{"formula": "alarsite (AlAsO₄)", "xc": "r²SCAN", "wavenumber of the most intense infrared band [cm-1]": 918, "maximum IR mode intensity [km/mol]": 1458, "infrared intensity sum [km/mol]": 3705, "highest LO frequency of the IR-active modes [cm-1]": 1043}
{"formula": "elpasolite Rb₂NaCrF₆", "xc": "r2SCAN+U and HSE06", "wavenumber of the most intense infrared band [cm-1]": 514, "maximum IR mode intensity [km/mol]": 1251, "infrared intensity sum [km/mol]": 1927, "highest LO frequency of the IR-active modes [cm-1]": 583}